DFT results

1. SnSrS2 (P21/m), (010) facet, d_slab = 6.2 Å: HSE12s (remark: doubtful: it includes the strain energy of another functional's geometry) surface energy γ 0.63 J/m²
2. MgTiIrPt (I-4m2), (100) surface, 4.1 Å film: r2SCAN+SOC (remark: doubtful: it includes the strain energy of another functional's geometry) surface energy γ 1.85 J/m²
3. ZnAlPS (R3m), (11-20) surface, 9.6 Å film: PET-MAD-S 1.6+D3(BJ) (machine-learned potential) surface energy γ 0.94 J/m²
4. ThBa2Li2S5 (C2/m), (100) facet, d_slab = 12.0 Å: DFT (PBEsol) surface energy γ 0.51 J/m²
5. Cu3Pt4W (I4/mmm), (100) facet, d_slab = 7.8 Å: HSE06 hybrid DFT (remark: doubtful: it includes the strain energy of another functional's geometry) surface energy γ 2.18 J/m²
6. Ba2IrO3 (Immm), (100) surface, 7.7 Å film: DFT (PBEsol) surface energy γ 1.20 J/m²
7. CaMg3Zn (P21/m), (010) surface, 8.5 Å film: BEEF-vdW (remark: doubtful: it includes the strain energy of another functional's geometry) surface energy γ 0.74 J/m²
8. MoIr (P4/mmm), (101) surface, 8.9 Å film: DFT-LDA (remark: doubtful: it includes the strain energy of another functional's geometry) surface energy γ 2.93 J/m²
9. YSc2Al (P4mm), (110) surface, 11.7 Å film: BEEF-vdW (remark: doubtful: it includes the strain energy of another functional's geometry) surface energy γ 1.15 J/m²
10. Fe2ThSi2 (I4/mmm), (100) facet, d_slab = 4.0 Å: DFT (PBEsol) surface energy γ 2.23 J/m²
11. Li2TeS3 (P21/c), (001) surface, 7.7 Å film: MACE-MPA-0+D3(BJ) (machine-learned potential) surface energy γ 0.44 J/m²
12. Zr2C (R-3m), (11-20) surface, 8.3 Å film: DFT (PBEsol) surface energy γ 2.64 J/m²
13. Ba2GaAsP (Pmmn), (100) surface, 8.6 Å film: r2SCAN+SOC (remark: doubtful: it includes the strain energy of another functional's geometry) surface energy γ 0.33 J/m²
14. Ir2B3 (P63/mmc), (10-10) facet, d_slab = 10.7 Å: vdW-DF2 (remark: doubtful: it includes the strain energy of another functional's geometry) surface energy γ 1.38 J/m²
15. ordered In0.75Al0.25Sb (P3m1), (11-20) facet, d_slab = 6.8 Å: PET-OMAD-S (machine-learned potential) surface energy γ 0.42 J/m²
16. Nb3Ti4 (I4/mmm), (101) facet, d_slab = 9.7 Å: HSEsol (remark: doubtful: it includes the strain energy of another functional's geometry) surface energy γ 2.14 J/m²